DFT results

## Li3NbO4 (Pmn21, #31)
DFT-r2SCAN results
remark: without LO-TO splitting
top zone-centre optical mode: 826 cm⁻¹